PuHfCl6 (space group C2/m); r2SCAN+rVV10; electron occupation of the 6d subshell per plutonium atom 1.1; E_F-referenced center of mass of the occupied Pu 6d partial DOS -5.93 eV; electron occupation of the 5f subshell per plutonium atom 5.7; E_F-referenced center of mass of the occupied Pu 5f partial DOS -0.81 eV; electron occupation of the 5d subshell per hafnium atom 2.1; E_F-referenced center of mass of the occupied Hf 5d partial DOS -5.79 eV
Cu₇Ge₃ (space group C2/m, no. 12); r2SCAN; electron occupation of the 3d subshell per copper atom 9.7; E_F-referenced center of mass of the occupied Cu 3d partial DOS -3.50 eV; electron occupation of the 4s subshell per germanium atom 1.6; E_F-referenced center of mass of the occupied Ge 4s partial DOS -8.93 eV; electron occupation of the 4p subshell per germanium atom 3.3; E_F-referenced center of mass of the occupied Ge 4p partial DOS -4.36 eV
Hf3CoAl3Ge2 (space group P-62m); r2SCAN; electron occupation of the 5d subshell per hafnium atom 3.2; E_F-referenced center of mass of the occupied Hf 5d partial DOS -2.84 eV; electron occupation of the 3d subshell per cobalt atom 7.9; E_F-referenced center of mass of the occupied Co 3d partial DOS -2.38 eV; electron occupation of the 3p subshell per aluminum atom 2.2; E_F-referenced center of mass of the occupied Al 3p partial DOS -4.28 eV
high-pressure CsB₅O₈; r2SCAN; electron occupation of the 5p subshell per cesium atom 5.9; band center ε_5p − E_VBM of occupied Cs states -5.77 eV; electron occupation of the 2p subshell per boron atom 1.1; band center ε_2p − E_VBM of occupied B states -5.17 eV; electron occupation of the 2p subshell per oxygen atom 4.9; band center ε_2p − E_VBM of occupied O states -3.08 eV
Au2PdSn (space group F-43m); r2SCAN; electron occupation of the 5d subshell per gold atom 9.7; E_F-referenced center of mass of the occupied Au 5d partial DOS -4.66 eV; electron occupation of the 4d subshell per palladium atom 9.4; E_F-referenced center of mass of the occupied Pd 4d partial DOS -2.71 eV; electron occupation of the 5s subshell per tin atom 1.6; E_F-referenced center of mass of the occupied Sn 5s partial DOS -7.44 eV
Mo₅W₄V₄ (space group C2/m, no. 12); r2SCAN; electron occupation of the 3d subshell per vanadium atom 3.9; E_F-referenced center of mass of the occupied V 3d partial DOS -1.57 eV; electron occupation of the 5d subshell per tungsten atom 4.9; E_F-referenced center of mass of the occupied W 5d partial DOS -2.63 eV; electron occupation of the 4d subshell per molybdenum atom 5.3; E_F-referenced center of mass of the occupied Mo 4d partial DOS -2.70 eV
Hg₂YKF₈ (space group Pmmm, no. 47); r2SCAN; electron occupation of the 3p subshell per potassium atom 6.0; band center ε_3p − E_VBM of occupied K states -9.03 eV; electron occupation of the 4d subshell per yttrium atom 0.9; band center ε_4d − E_VBM of occupied Y states -3.00 eV; electron occupation of the 5d subshell per mercury atom 9.9; band center ε_5d − E_VBM of occupied Hg states -3.49 eV
LiPdPtGa (space group I-4m2); r2SCAN; electron occupation of the 4p subshell per gallium atom 2.3; E_F-referenced center of mass of the occupied Ga 4p partial DOS -3.96 eV
NiEu₂RaO₅ (space group Immm, no. 71); r2SCAN+U; electron occupation of the 5d subshell per europium atom 1.3; band center ε_5d − E_VBM of occupied Eu states -2.97 eV; electron occupation of the 4f subshell per europium atom 6.2; band center ε_4f − E_VBM of occupied Eu states -1.21 eV; electron occupation of the 3d subshell per nickel atom 8.2; band center ε_3d − E_VBM of occupied Ni states -3.06 eV
PbFe₃PO₁₄SH₆ (space group R3m, no. 160); r2SCAN+U; electron occupation of the 1s subshell per hydrogen atom 0.3; band center ε_1s − E_VBM of occupied H states -6.05 eV; electron occupation of the 3p subshell per phosphorus atom 1.0; band center ε_3p − E_VBM of occupied P states -4.73 eV; electron occupation of the 3p subshell per sulfur atom 1.2; band center ε_3p − E_VBM of occupied S states -6.63 eV
FeTi₂O₁₀P₂ (space group P2₁/c, no. 14); r2SCAN+U; electron occupation of the 3d subshell per iron atom 6.1; band center ε_3d − E_VBM of occupied Fe states -3.37 eV; electron occupation of the 3d subshell per titanium atom 1.9; band center ε_3d − E_VBM of occupied Ti states -4.79 eV; electron occupation of the 3p subshell per phosphorus atom 1.0; band center ε_3p − E_VBM of occupied P states -7.04 eV
BaSrCu2Se2F2 (space group P4mm); r2SCAN; electron occupation of the 2p subshell per fluorine atom 5.7; band center ε_2p − E_VBM of occupied F states -5.89 eV
Ti₃Te (space group Pm-3m, no. 221); r2SCAN; electron occupation of the 3d subshell per titanium atom 3.1; E_F-referenced center of mass of the occupied Ti 3d partial DOS -1.32 eV; electron occupation of the 5s subshell per tellurium atom 1.6; E_F-referenced center of mass of the occupied Te 5s partial DOS -13.46 eV; electron occupation of the 5p subshell per tellurium atom 4.3; E_F-referenced center of mass of the occupied Te 5p partial DOS -5.50 eV
ZnPd₇Sb₂As₂ (space group I4/mmm, no. 139); r2SCAN; electron occupation of the 4d subshell per palladium atom 9.3; E_F-referenced center of mass of the occupied Pd 4d partial DOS -3.13 eV; electron occupation of the 3d subshell per zinc atom 10; E_F-referenced center of mass of the occupied Zn 3d partial DOS -6.88 eV; electron occupation of the 5s subshell per antimony atom 1.7; E_F-referenced center of mass of the occupied Sb 5s partial DOS -9.23 eV
Au₂La₃N (space group C2/c, no. 15); r2SCAN; electron occupation of the 5d subshell per lanthanum atom 1.9; E_F-referenced center of mass of the occupied La 5d partial DOS -2.47 eV; electron occupation of the 4f subshell per lanthanum atom 0.2; E_F-referenced center of mass of the occupied La 4f partial DOS -2.60 eV; electron occupation of the 5d subshell per gold atom 9.6; E_F-referenced center of mass of the occupied Au 5d partial DOS -4.91 eV
SbPO2Cl6 (space group P21/c); r2SCAN+rVV10; electron occupation of the 2p subshell per oxygen atom 5.0; band center ε_2p − E_VBM of occupied O states -3.61 eV; electron occupation of the 3p subshell per chlorine atom 5.3; band center ε_3p − E_VBM of occupied Cl states -1.56 eV
In₅Pd₂Mg₅ (space group C2/m, no. 12); r2SCAN; electron occupation of the 4d subshell per palladium atom 9.5; E_F-referenced center of mass of the occupied Pd 4d partial DOS -3.51 eV; electron occupation of the 5s subshell per indium atom 1.4; E_F-referenced center of mass of the occupied In 5s partial DOS -5.63 eV; electron occupation of the 5p subshell per indium atom 2.7; E_F-referenced center of mass of the occupied In 5p partial DOS -2.88 eV
Ga₂Fe₂La₂C (space group C2/m, no. 12); r2SCAN; electron occupation of the 5d subshell per lanthanum atom 2.1; E_F-referenced center of mass of the occupied La 5d partial DOS -2.33 eV; electron occupation of the 4f subshell per lanthanum atom 0.2; E_F-referenced center of mass of the occupied La 4f partial DOS -1.65 eV; electron occupation of the 3d subshell per iron atom 6.6; E_F-referenced center of mass of the occupied Fe 3d partial DOS -2.53 eV
InZnAu₂Ba (space group I-4m2, no. 119); r2SCAN; electron occupation of the 5p subshell per barium atom 6.0; E_F-referenced center of mass of the occupied Ba 5p partial DOS -13.80 eV; electron occupation of the 5d subshell per gold atom 9.7; E_F-referenced center of mass of the occupied Au 5d partial DOS -4.76 eV; electron occupation of the 3d subshell per zinc atom 10; E_F-referenced center of mass of the occupied Zn 3d partial DOS -7.50 eV
SmNdO₂Cl₂ (space group P4mm, no. 99); r2SCAN; electron occupation of the 5d subshell per neodymium atom 1.3; band center ε_5d − E_VBM of occupied Nd states -2.04 eV; electron occupation of the 5d subshell per samarium atom 1.2; band center ε_5d − E_VBM of occupied Sm states -2.02 eV; electron occupation of the 2p subshell per oxygen atom 4.8; band center ε_2p − E_VBM of occupied O states -1.20 eV
Al₃CuCa₃ (space group C2/m, no. 12); r2SCAN; electron occupation of the 3d subshell per copper atom 9.8; E_F-referenced center of mass of the occupied Cu 3d partial DOS -3.35 eV; electron occupation of the 3p subshell per aluminum atom 2.9; E_F-referenced center of mass of the occupied Al 3p partial DOS -1.86 eV
RuLaB₄ (space group Pbam, no. 55); r2SCAN; electron occupation of the 2p subshell per boron atom 2.4; E_F-referenced center of mass of the occupied B 2p partial DOS -4.31 eV
C₁₂H₇CuN₆O₂ (space group P2₁, no. 4); r2SCAN+rVV10; electron occupation of the 3d subshell per copper atom 9.6; band center ε_3d − E_VBM of occupied Cu states -0.74 eV; electron occupation of the 2p subshell per carbon atom 2.5; band center ε_2p − E_VBM of occupied C states -6.13 eV; electron occupation of the 2p subshell per oxygen atom 4.6; band center ε_2p − E_VBM of occupied O states -4.33 eV
C15H9F5N2O (space group P-1); r2SCAN+rVV10; electron occupation of the 2p subshell per nitrogen atom 3.3; band center ε_2p − E_VBM of occupied N states -3.89 eV; electron occupation of the 2p subshell per fluorine atom 5.0; band center ε_2p − E_VBM of occupied F states -6.90 eV